Formula, Case, Theory, Remark, Initial-state O 1s binding-energy shift (relative to its element's mean in the defect-free film) [eV], Initial-state O 1s binding-energy shift (relative to the same atom without the defect) [eV]
amorphous InGaZnO4 (cooled at 3 K/ps), "O atom (bonded to 1 Ga and 2 Zn; 2.81 Å from the defect) at interstitial H (charge +1; as a hydroxyl; nearest metals In at 2.3 Å, Zn at 2.4 Å, Zn at 2.4 Å, Ga at 2.7 Å and In at 2.8 Å)", r²SCAN, "not checked against measurements; a learned potential made the glass; includes a lasting rearrangement of the glass; without the cell's charged background, about 0.2 eV higher per unit of positive charge; with the core hole its sign may differ", -0.31, -0.04